Computed values

[r²SCAN+rVV10] monoclinic P21/c ZrO2 co-doped with Lu (6.25%) and Ta (6.25%) on the cation sublattice, fully relaxed, single Zr28Lu2Ta2O64 SQS (remark: not checked against measurements): direction-averaged optical permittivity = 4.90
[DFT (LDA)] tetragonal (P42/nmc) Hf0.5Zr0.5O2 doped with Sn on 6.25% of the cation sites, plus uncompensated vacancies on 1.56% of the O sites, fully relaxed, single Hf15Zr15Sn2O63 SQS (remark: not checked against measurements): direction-averaged optical permittivity = 5.47
[DFT (LDA)] Y-doped tetragonal (P42/nmc) HfO2 with Y on 18.8% of cation sites and compensating vacancies on 4.69% of O sites, fully relaxed, single Hf26Y6O61 SQS (remark: not checked against measurements; the tetragonal cell is distorted, and is tetragonal only on average; nearer to cubic than to tetragonal): direction-averaged optical permittivity = 4.99
[r²SCAN+rVV10] P21/c ZrO2 co-doped with 6.25% La and 3.12% Ce on the cation sublattice, charge-compensated by vacancies on 1.56% of O sites, fully relaxed, single Zr29La2CeO63 SQS (remark: not checked against measurements): direction-averaged optical permittivity = 4.95
[DFT (LDA)] t-ZrO2 (space group P42/nmc) with uncompensated vacancies on 3.12% of the O sublattice, Zr32O62 cell, energetically most favorable orientation of this phase when held to the polar phase's (111) plane at -2% equibiaxial strain (remark: not checked against measurements): direction-averaged optical permittivity = 6.28
[DFT-HSE06] monoclinic (P21/c) Hf0.5Zr0.5O2 with Y on 12.5% of the cation sites, Ge on 6.25% of the cation sites and compensating vacancies on 3.12% of the O sites, stress-free, one quasi-random Hf13Zr13Y4Ge2O62 cell (remark: not checked against measurements): direction-averaged optical permittivity = 4.22
[r²SCAN+rVV10] tetragonal (P42/nmc) HfO2 with La on 6.25% of the cation sites and Nb on 6.25% of the cation sites, stress-free, one quasi-random Hf28La2Nb2O64 cell (remark: not checked against measurements; the tetragonal cell is distorted, and is tetragonal only on average): direction-averaged optical permittivity = 4.82
[DFT-PBEsol] Ca-doped tetragonal (P42/nmc) HfO2 with Ca on 3.12% of cation sites and compensating vacancies on 1.56% of O sites, -1% biaxial strain relative to the polar phase's (111) plane, lowest-energy orientation for this phase, one Hf31CaO63 SQS cell (remark: not checked against measurements; the tetragonal cell is distorted, and is tetragonal only on average): direction-averaged optical permittivity = 5.09
[DFT (LDA)] 12.5 cation% Si-substituted m-phase HfO2 (P21/c) with sequential dopant filling of contiguous cation layers stacked along the a direction of the polar phase, Hf28Si4O64 cell at its equilibrium lattice parameters (remark: not checked against measurements): direction-averaged optical permittivity = 4.83
[r²SCAN+rVV10] tetragonal (P42/nmc) phase of ZrO2 with cation-site Ga on 12.5% of cation sites and anion-site F on 6.25% of anion sites, fully relaxed, single Zr28Ga4O60F4 SQS (remark: not checked against measurements; the tetragonal cell is distorted, and is tetragonal only on average): direction-averaged optical permittivity = 4.81
[r²SCAN+rVV10] P21/c HfO2 with 18.8% of the cations replaced by Yb, charge-balanced by O vacancies at 4.69% site concentration, fully relaxed, single Hf26Yb6O61 SQS (remark: not checked against measurements): direction-averaged optical permittivity = 4.39
[DFT-r2SCAN] polar orthorhombic (Pca21) Hf0.5Zr0.5O2 with Gd on 12.5% of the cation sites, Ge on 6.25% of the cation sites and compensating vacancies on 3.12% of the O sites, stress-free, one quasi-random Hf13Zr13Gd4Ge2O62 cell (remark: not checked against measurements): direction-averaged optical permittivity = 4.69
[r²SCAN+rVV10] Sr-doped tetragonal (P42/nmc) ZrO2 with Sr on 3.12% of cation sites and compensating vacancies on 1.56% of O sites, +3% biaxial strain relative to the polar phase's (111) plane, lowest-energy orientation for this phase, one Zr31SrO63 SQS cell (remark: not checked against measurements; the tetragonal cell is distorted, and is tetragonal only on average): direction-averaged optical permittivity = 4.93
[r²SCAN+rVV10] Ce-substituted HfO2 with the tetragonal P42/nmc structure and an Ce cation fraction of 6.25%, -1% biaxial strain relative to the polar phase's (111) plane, lowest-energy orientation for this phase, one Hf30Ce2O64 SQS cell (remark: not checked against measurements; the tetragonal cell is distorted, and is tetragonal only on average): direction-averaged optical permittivity = 4.68
[DFT-PBEsol] P21/c ZrO2 with 6.25% of the cations replaced by Sm, charge-balanced by O vacancies at 1.56% site concentration, fully relaxed, single Zr30Sm2O63 SQS (remark: not checked against measurements): direction-averaged optical permittivity = 5.21
[DFT-r2SCAN] monoclinic P21/c HfO2 co-doped with Al (6.25%) and P (6.25%) on the cation sublattice, fully relaxed, single Hf28Al2P2O64 SQS (remark: not checked against measurements): direction-averaged optical permittivity = 4.33
[DFT-HSE06] Hf0.75Zr0.25O2 (polar orthorhombic Pca2₁) doped with La on 12.5% of the cation sublattice and charge-balanced by vacancies on 3.12% of O sites, fully relaxed, single Hf21Zr7La4O62 SQS (remark: not checked against measurements; the polar phase is strongly distorted): direction-averaged optical permittivity = 4.40
[DFT (LDA)] HfO2:(La,Ta) in the polar Pca2₁ phase, on 3.12% and 3.12% of cation sites respectively, fully relaxed, single Hf30LaTaO64 SQS (remark: not checked against measurements): direction-averaged optical permittivity = 5.19
[DFT-r2SCAN] P21/c Hf0.5Zr0.5O2 co-doped with 12.5% La and 6.25% Ge on the cation sublattice, charge-compensated by vacancies on 3.12% of O sites, fully relaxed, single Hf13Zr13La4Ge2O62 SQS (remark: not checked against measurements): direction-averaged optical permittivity = 4.64
[DFT-PBEsol] monoclinic P21/c ZrO2 co-doped with Sc (6.25%) and V (6.25%) on the cation sublattice, fully relaxed, single Zr28Sc2V2O64 SQS (remark: not checked against measurements): direction-averaged optical permittivity = 5.54
[r²SCAN+rVV10] m-phase ZrO2 (P21/c) with a titanium content of 25% of all cations, fully relaxed, single Zr24Ti8O64 SQS (remark: not checked against measurements): direction-averaged optical permittivity = 5.30
[r²SCAN+rVV10] ZrO2 (polar orthorhombic Pca2₁) doped with Sc on 6.25% of the cation sublattice and charge-balanced by vacancies on 1.56% of O sites, fully relaxed, single Zr30Sc2O63 SQS (remark: not checked against measurements): direction-averaged optical permittivity = 5.00
[DFT-HSE06] polar orthorhombic (Pca21) ZrO2 with Ga on 6.25% of the cation sites, Sc on 6.25% of the cation sites and compensating vacancies on 3.12% of the O sites, stress-free, one quasi-random Zr28Ga2Sc2O62 cell (remark: not checked against measurements; the polar phase is strongly distorted): direction-averaged optical permittivity = 4.54
[DFT-r2SCAN] monoclinic P21/c Hf0.5Zr0.5O2 co-doped with Ge (3.12%) and Ti (3.12%) on the cation sublattice, fully relaxed, single Hf15Zr15GeTiO64 SQS (remark: not checked against measurements): direction-averaged optical permittivity = 4.74